First-principles data

Task: estimate the r2SCAN+D4 result for Cd2Zn2Se3Te (space group C2) (remark: doubtful: it includes the strain energy of another functional's geometry).
Answer: enthalpy of formation -0.7 eV atom⁻¹

Task: estimate the PET-OMat-S (machine-learned potential) result for the calcium hafnium niobium nitride Ca4HfNb3N8 (space group R-3m).
Answer: enthalpy of formation -1.3 eV atom⁻¹

Q: What does DFT-LDA give for La4PSe3 (space group I4/mmm) (remark: doubtful: it includes the strain energy of another functional's geometry)?
A: The enthalpy of formation is -1.9 eV atom⁻¹.

Q: What does WC give for ordered Zr0.5Ti0.5Si2 (space group P-1) (remark: doubtful: it includes the strain energy of another functional's geometry)?
A: The enthalpy of formation is -0.7 eV atom⁻¹.

Q: What does PET-OMat-S (machine-learned potential) give for Cd3HgSeS3 (space group Amm2)?
A: The enthalpy of formation is -0.5 eV atom⁻¹.

Task: estimate the DFT (r2SCAN) result for intermetallic Cu5Pt3Ni6 (space group Cm) (remark: doubtful).
Answer: enthalpy of formation 0.0 eV atom⁻¹

Task: estimate the r2SCAN+D3(BJ) result for intermetallic Ba4PdRh7Cd4 (space group Cm) (remark: doubtful: it includes the strain energy of another functional's geometry).
Answer: enthalpy of formation -0.2 eV atom⁻¹

Task: estimate the SOGGA result for the iron titanium oxide Fe2Ti3O8 (space group C2/m) (remark: doubtful: it includes the strain energy of another functional's geometry).
Answer: enthalpy of formation -2.4 eV atom⁻¹

Q: What does DFT (PBEsol) give for the lanthanum aluminum oxide LaAl3O6 (space group C2/c)?
A: The enthalpy of formation is -3.1 eV atom⁻¹.

Task: estimate the WC result for Pd6SnSb2 (space group P-62m) (remark: doubtful: it includes the strain energy of another functional's geometry).
Answer: enthalpy of formation -0.4 eV atom⁻¹

Q: What does SevenNet-l3i5 (machine-learned potential) give for HoH2O2Cl (space group P21/m)?
A: The enthalpy of formation is -2.1 eV atom⁻¹.

Task: estimate the DFT (PBEsol) result for the rubidium potassium beryllium arsenide Rb2K2BeAs2 (space group R-3m).
Answer: enthalpy of formation -0.4 eV atom⁻¹

Task: estimate the DFT (r2SCAN) result for Sc4HfRu (space group P4/mmm).
Answer: enthalpy of formation -0.2 eV atom⁻¹

Task: estimate the PET-OMat-S (machine-learned potential) result for the cadmium magnesium zinc telluride Cd2MgZn5Te8 (space group Cm).
Answer: enthalpy of formation -0.5 eV atom⁻¹

Task: estimate the r2SCAN+rVV10 result for PbAtI (space group Cm).
Answer: enthalpy of formation -0.9 eV atom⁻¹

Task: estimate the SOGGA result for the tantalum tungsten vanadium sulfide Ta2WVS8 (space group Pmm2) (remark: doubtful: it includes the strain energy of another functional's geometry).
Answer: enthalpy of formation -1.0 eV atom⁻¹

Q: What does DFT-LDA give for the barium silver gallium germanide BaAg2GaGe (space group P4/nmm)?
A: The enthalpy of formation is -0.4 eV atom⁻¹.

Q: What does MACE-MPA-0 (machine-learned potential) give for the magnesium tin zinc oxide Mg2SnZnO4 (space group Pm)?
A: The enthalpy of formation is -2.0 eV atom⁻¹.

Q: What does DFT-LDA give for a sheet of SnMoSe4 (space group Cm) (1 layer) (remark: doubtful: it includes the strain energy of another functional's geometry)?
A: The enthalpy of formation is -0.2 eV atom⁻¹.

Q: What does TM give for an isolated sheet of In3GaSe3S (space group Pm) (1 layer) (remark: doubtful: it includes the strain energy of another functional's geometry)?
A: The enthalpy of formation is -0.5 eV atom⁻¹.

Q: What does SevenNet-l3i5 (machine-learned potential) give for the indium tantalum oxide InTaO4 (space group C2/m)?
A: The enthalpy of formation is -2.3 eV atom⁻¹.

Task: estimate the DFT (r2SCAN) result for Hf8B5C3 (space group I4/mmm).
Answer: enthalpy of formation -0.7 eV atom⁻¹

Q: What does SevenNet-0 (machine-learned potential) give for KAu2AsO4 (space group I-42m)?
A: The enthalpy of formation is -0.8 eV atom⁻¹.

Q: What does BEEF-vdW give for HfW2TiO8 (space group Immm) (remark: doubtful: it includes the strain energy of another functional's geometry)?
A: The enthalpy of formation is -2.5 eV atom⁻¹.

Task: estimate the DFT (PBEsol) result for Sc3Pt2Ag3 (space group P-62m).
Answer: enthalpy of formation -0.7 eV atom⁻¹

Q: What does DFT-LDA give for Zn8N4HF3 (space group C222) (remark: doubtful: it includes the strain energy of another functional's geometry)?
A: The enthalpy of formation is -0.7 eV atom⁻¹.

Task: estimate the r2SCAN+rVV10 result for intermetallic Fe3Co7 (space group P-6m2) (remark: doubtful: it includes the strain energy of another functional's geometry).
Answer: enthalpy of formation 0.1 eV atom⁻¹

Q: What does SevenNet-l3i5+D3(BJ) (machine-learned potential) give for Ag2TeSO6 (space group Cm)?
A: The enthalpy of formation is -0.7 eV atom⁻¹.

Q: What does hybrid DFT (HSE06) give for Ag2SiSeTe2 (space group Cmc21)?
A: The enthalpy of formation is -0.2 eV atom⁻¹.

Q: What does DFT (r2SCAN) give for intermetallic Ni5Pd3Au6Al2 (space group C2)?
A: The enthalpy of formation is -0.2 eV atom⁻¹.

Q: What does MACE-MPA-0 (machine-learned potential) give for intermetallic Cu3Sn2Bi (space group P63/mmc)?
A: The enthalpy of formation is 0.0 eV atom⁻¹.

Task: estimate the DFT (PBEsol) result for GaGe2Bi (space group I-42d).
Answer: enthalpy of formation 0.1 eV atom⁻¹